Calculated properties

Ba$_{3}$IrO$_{6}$ (space group C2/m, monoclinic) was studied in r²SCAN, where its formation energy per atom equals -2.23 eV atom⁻¹.
Sb$_{4}$Te$_{5}$ (space group P$\bar{3}$m1, trigonal) was studied in r²SCAN, from the Fermi surface, where its mean intraband plasma frequency at the r2SCAN level equals 6.04 eV.
Within r²SCAN+rVV10, AlSiCN (space group P3m1) is found to have a V/N of 10.3 Å³ per atom.
KHg2F5 (space group I4/mcm) (element: F) was studied in PET-MAD, harmonic, on a structure that the potential relaxed and DFT didn't, where its lowest Γ-point optical phonon frequency from a machine-learned potential (negative if imaginary) equals 21 cm^-1, its highest Γ-point phonon frequency without LO-TO splitting (machine-learning potential) equals 364 cm^-1, its minimum phonon frequency over cell-doubling q-points with a machine-learned interatomic potential (negative values denote imaginary frequencies) equals 23 cm^-1 and its upper limit of the phonon spectrum predicted by an ML potential equals 386 cm^-1.
Within r²SCAN, MgSn$_{6}$Ge$_{7}$Te$_{14}$ (space group R3, rhombohedral) is found to have a high-frequency dielectric constant of 39.29.
CaPt$_{2}$Be$_{2}$ (space group I4/mmm, tetragonal) was studied in r²SCAN, where its V/N equals 15.6 Å³ per atom.
Within r²SCAN, MoAlGe$_{2}$ (space group P4$_{2}$/mnm, tetragonal) is found to have a V/N of 18.8 Å³ per atom.
KNaRuOsO$_{6}$ (space group P6$_{3}$mc, hexagonal) was studied in r²SCAN+rVV10, where its total magnetic moment per atom equals 0.00 μB/atom.
Within GW (G0W0 from r²SCAN), Be$_{3}$SiAs$_{2}$Te$_{2}$ (space group P$\bar{4}$m2, tetragonal) (start: r²SCAN) is found to have a calculated band gap of 1.88 eV.
Within r²SCAN, the (001) facet of Cu$_{2}$AuVSe$_{4}$ (space group P$\bar{4}$2m, tetragonal) (remark: may be polar) is found to have a surface energy of 0.50 J/m².
CdAu2SnS4 (space group P-42c) was studied in HSE06, where its calculated band gap equals 2.33 eV.
Within r²SCAN, GaAl(H$_{2}$S)BrCl$_{5}$·H$_{2}$O (space group P1, triclinic) is found to have a V/N of 23.1 Å³ per atom.
Within r²SCAN, with independent particles, TaRu$_{3}$B (space group Pm$\bar{3}$m, cubic) is found to have a k (film, λ = 365 nm) of 3.99 and a film refractive index at 365 nm of 3.35.
SrSnSe$_{2}$ (space group R$\bar{3}$m, rhombohedral) was studied in r²SCAN, where its shear modulus G equals 28 GPa and its E-modulus equals 70 GPa.
Within r²SCAN, the (001) facet of Ti$_{3}$NbC$_{2}$N$_{2}$ (space group P4/mmm, tetragonal) is found to have a surface energy of 1.53 J/m².
Within r²SCAN, the (110) facet of LuY$_{2}$Au$_{6}$ (space group I4/mmm, tetragonal) is found to have an electron work function of 3.80 eV.
CaGeO3 (space group R-3) was studied in HSE06, where its calculated smallest direct band-gap energy E$_{g}$,dir equals 6.15 eV and its calculated band gap with SOC equals 5.78 eV.
Within r²SCAN, Al$_{2}$SnSi$_{2}$O$_{8}$ (space group C2/c, monoclinic) is found to have a total magnetic moment per atom of 0.00 μB/atom.
Cu6HfTaTe7I (space group R3m) (temperature: 300, bands: hse06, carriers: electrons, doping: 19) was studied in AMSET without the carriers' screening of phonons (r²SCAN's bands fitted to HSE06's, with spin-orbit coupling), where its electron mobility at 300 K (AMSET) equals 34 cm²/Vs, its μ$_{e}$ (AMSET, 300 K, second-best axis) equals 33 cm²/Vs, its relative contribution of polar optical phonons to electron scattering in the pure crystal at 300 K equals 73 %, its inverse electron lifetime due to polar phonons in the impurity-free crystal at 300 K equals 19.9 per ps, its AMSET-calculated mobility at 300 K for an electron concentration of 10¹⁹ cm⁻³ equals 16 cm²/Vs and its electrical conductivity at an electron concentration of 10¹⁹ cm⁻³ and 300 K (AMSET) equals 26 S/cm.
The (110) facet of Sr$_{3}$Ta$_{2}$O$_{8}$ (space group C2/c, monoclinic) was studied in r²SCAN, where its ionisation energy equals 4.70 eV.
Bi$_{2}$SeS$_{2}$ (space group Pnma, orthorhombic) was studied in AMSET without the carriers' screening of phonons (r²SCAN's bands fitted to HSE06's, with spin-orbit coupling), where its AMSET-calculated hole mobility μ$_{h}$ at 900 K equals 1 cm²/Vs, its maximum p-type power factor at 900 K from AMSET equals 4.3 μW/(cm K²), its p-type Seebeck coefficient S (10¹⁹ cm⁻³, 900 K, AMSET) equals 537 μV K⁻¹, its maximum p-type thermoelectric figure of merit at 900 K (assumed κ$_{L}$) equals 0.32, its hole mobility μ$_{h}$ at 900 K along the second-highest-mobility axis (AMSET) equals 1 cm²/Vs and its hole POP scattering rate at 900 K (undoped crystal) equals 561.0 per ps.
Within PBEsol, the (100) facet of YOsSi$_{3}$ (space group I4mm, tetragonal) is found to have a surface energy of 1.59 J/m².
Within HSE06, on the structure from r²SCAN+U, rhombohedral BiFeO$_{3}$ is found to have a high-frequency dielectric constant of 6.34.
Within r²SCAN, the (101) surface of Tc5Si3 (space group I4/mcm) is found to have an electron work function of 4.83 eV.
Within HSE06, NaIO$_{3}$ (space group Pnma, orthorhombic) is found to have a calculated band gap of 5.11 eV.
PtGe$_{2}$ (space group Pnnm, orthorhombic) was studied in r²SCAN, where its √⟨v_F²⟩ equals 6.06 10⁵ m/s, its a-axis plasma frequency equals 5.00 eV, its ħω_p,b equals 3.91 eV and its intraband plasma frequency for c-axis polarisation equals 3.91 eV.
Hg$_{2}$PI (space group I$\bar{4}$2d, tetragonal) was studied in PBEsol, where its total magnetic moment per atom equals 0.00 μB/atom.
Li$_{2}$TiS$_{3}$ (space group C2/m, monoclinic) was studied in HSE06, where its minimum vertical separation between the two lowest conduction bands near the CBM (HSE06, up to 5 eV) equals 0.28 eV and its HSE06-calculated limited DOS effective mass of electrons equals 1.02 m₀.
FeS$_{2}$O$_{6}$ (space group P$\bar{1}$, triclinic) was studied in Boltzmann equation in r²SCAN+U (remark: without scattering by spins), where its ratio of the largest to the smallest principal lattice thermal conductivity at 300 K in r2SCAN with a Hubbard U correction equals 1.6, its lattice thermal conductivity along the least conductive direction at 300 K (r2SCAN+U) equals 1.67 W m⁻¹ K⁻¹ and its Tr(κ$_{ph}$)/3 at 300 K from the phonon Boltzmann equation at the r2SCAN+U level equals 2.08 W m⁻¹ K⁻¹.
Within r²SCAN+rVV10, LiGaGe2Si5As2 (space group P3m1) is found to have a compression modulus of 61 GPa.
TiGe$_{3}$O$_{8}$ (space group Cmmm, orthorhombic) (temperature: 300) was studied in Boltzmann equation in PET-MAD, on a structure that the potential relaxed and DFT didn't, where its average lattice thermal conductivity at 300 K from the Boltzmann transport equation with a machine-learned potential equals 25.44 W m⁻¹ K⁻¹, its MLIP-BTE lattice thermal conductivity κ$_{L}$ in the best-conducting direction at 300 K equals 32.84 W m⁻¹ K⁻¹, its lowest directional lattice thermal conductivity at 300 K from the Boltzmann transport equation with a machine-learning interatomic potential equals 21.18 W m⁻¹ K⁻¹, its highest-to-lowest directional ratio of lattice thermal conductivity κ$_{l}$ at 300 K obtained by solving the BTE with a machine learning potential (MLP) equals 1.55, its mean phonon thermal conductivity κ$_{ph}$ at 300 K for isotopically pure material (Boltzmann transport, machine-learned force field) equals 26.21 W m⁻¹ K⁻¹ and its average phonon broadening relative to mode frequency at 300 K from the BTE with a machine-learning force field equals 1.31 %.
Within r²SCAN, PrCr$_{2}$Si$_{2}$C (space group P4/mmm, tetragonal) (remark: 4f moments left out) is found to have a total magnetic moment per atom of 0.00 μB/atom.